Co2N [Pnnm], +5.4% shear strain between [010] and [100] by PBEsol+DMFT -> largest lasting moment of a d shell in the paramagnet 0.431 μB, largest instantaneous moment of a d shell 1.619 μB, mass enhancement of the quasiparticles 1.691
wolframite indium tantalate by HSE06+BSE -> binding energy of the lowest direct exciton 0.538 eV, energy of the lowest bright exciton 5.016 eV, refractive index at 589 nm with excitons 2.235
SrMgZnGa2 [I-4m2] by HISS -> volume 22.3 Å³ per atom
MoAu5 [Cmmm, no. 65] by r2SCAN (remark: not the ground state; doubtful: two programs disagree under PBEsol) -> density of states within about 0.2 eV of the Fermi level 0.485 states/eV per atom